crystal  space group  system  experiment  functional  remark  result
NaCuTe2  P21/c, no. 14  -  -  HSE06 hybrid DFT  -  calculated band gap 1.06 eV
(105)-oriented Hf2Au surface  I4/mmm, no. 139  -  -  r2SCAN meta-GGA  -  surface energy 1.89 J/m²
(114)-oriented tetragonal V5Si3 surface  -  -  -  r2SCAN meta-GGA  -  surface energy 2.64 J/m²
ZnNi15Si8O32  C2/m, no. 12  -  -  r2SCAN+U  the magnetic order is undecided  largest atomic moment 1.70 μB; magnetisation 0.04 T; lead of parallel spins over the best other order -2 meV per magnetic atom
(011)-oriented NiMn2S4 surface  Imma, no. 74  -  -  r2SCAN meta-GGA  -  surface energy 0.76 J/m²
ZrTi4N6  C2/m, no. 12  -  -  DFT (PBEsol)  -  bulk modulus 241 GPa
(011)-oriented Lu2Se2S surface  Immm, no. 71  -  -  r2SCAN+rVV10  -  semilocal electron affinity 4.61 eV; semilocal ionisation energy 5.80 eV
Ti2ReRu  P4/mmm, no. 123  -  -  r2SCAN meta-GGA  -  magnetic moment 0.00 μB per atom
(010)-oriented CsBC2F8 surface  P21/m, no. 11  -  -  r2SCAN meta-GGA  -  surface energy 0.09 J/m²
Li4C3  C2/m, no. 12  -  -  DD-RSH-CAM  -  calculated excess of the least direct gap over the band gap by DD-RSH-CAM 1.29 eV
Mg2AlAsN4  Pmn21, no. 31  -  -  r2SCAN meta-GGA  -  depth of the self-trapped hole's level 0.74 eV; hole self-trapping energy 0.29 eV
Bi16CdNi7O48  C2/m, no. 12  -  -  r2SCAN+U  -  volume 12.8 Å³ per atom
alpha-quartz GeO2  -  no spin  GeO2 (hexagonal, P3121): formation enthalpy -551 kJ/mol (298 K)  r2SCAN+rVV10  -  formation energy -1.80 eV per atom
Sr2CeMnO6  P21/c  start: r²SCAN  -  DFT (r2SCAN)  -  band gap of the r2SCAN run from which G0W0 starts 2.44 eV
(100)-oriented C15 LaMg2 surface  Fd-3m, no. 227  -  -  r2SCAN meta-GGA  -  surface energy 0.91 J/m²
SrZnO2  P3121, no. 152  -  -  the study of doping limits (r2SCAN, against HSE06's band edges)  -  n-type doping limit below the conduction-band bottom 0.30 eV
(10-17)-oriented CaHfO3 surface  R-3, no. 148  -  -  r2SCAN meta-GGA  -  surface energy 1.10 J/m²
(210)-oriented HfO2 surface  Pca21, no. 29  -  HfO2 (phase not stated): electron affinity 2.5 eV  r2SCAN+rVV10  about 0.8 eV more on a face of like energy  semilocal electron affinity 2.12 eV; semilocal ionisation energy 7.05 eV
CaGa2S4  P21/c, no. 14  Zn_Ga center  -  the study of a defect (r2SCAN, against HSE06's band edges, with one trapped carrier's self-interaction removed)  -  defect's formation energy in mid-gap, under the growth that favours it 0.29 eV
sulvanite-type Cu3TaTe4  -  -  -  r2SCAN+rVV10  -  density 7.11 g/cm³; energy above competing phases -72 meV/atom; cohesive energy 4.11 eV/atom
(110)-oriented Cs2NaGdI6 surface  Fm-3m, no. 225  -  -  r2SCAN meta-GGA  -  surface energy 0.13 J/m²
(113)-oriented Y2CoGa8 surface  P4/mmm, no. 123  no spin  -  r2SCAN meta-GGA  -  surface energy 1.11 J/m²
CuAl31Bi16P16  C2  -  -  r2SCAN+rVV10  -  volume 25.2 Å³ per atom
K2PbIn2O6  Cmcm, no. 63  -  -  r2SCAN meta-GGA  -  bulk modulus 76 GPa
Mo3B2  P4/mbm, no. 127  -  density 9.08 g/cm³ (X-ray density from lattice constants)  r2SCAN meta-GGA  -  density 9.04 g/cm³; energy above competing phases 19 meV/atom; cohesive energy 6.24 eV/atom; states at Fermi level 0.47 per eV per atom
Ho3GaSe2  Immm, no. 71  -  -  r2SCAN meta-GGA  -  density 8.35 g/cm³; energy above competing phases 3 meV/atom; states at Fermi level 0.18 per eV per atom
Ti8C4N  R-3m  -  -  r2SCAN meta-GGA  -  formation energy -1.02 eV per atom
LiSbS2  R-3, no. 148  -  -  r2SCAN+rVV10  -  density 3.72 g/cm³; energy above competing phases 13 meV/atom; cohesive energy 3.41 eV/atom
BaMo(AsO4)2  C2/m, no. 12  -  -  r2SCAN meta-GGA  -  largest atomic moment 1.03 μB; magnetisation 0.00 T; lead of parallel spins over the best other order -20 meV per magnetic atom
(105)-oriented La3Ni4P4O2 surface  I4/mmm, no. 139  no spin  -  DFT (PBEsol)  -  surface energy 1.07 J/m²
Cr2Ta2O11  R-3m, no. 166  scheme: MBD-FI, parts: layers  -  HSE06 without dispersion (on r2SCAN+U+rVV10's structures)  -  exfoliation energy in HSE06 without a dispersion term -5.8 meV/Å²
Fe3Co5  Cmmm, no. 65  -  -  r2SCAN meta-GGA  -  magnetic moment 2.28 μB per atom